We ran PBEsol on MgCN2 in R-3m (uniaxial strain ∥ [0001]: +3%) and found that its volume per atom is 11.0 Å3/atom.
When MgCaSe2 in R3m is calculated with vdW-DF-C09, the volume per atom is 23.1 Å3/atom.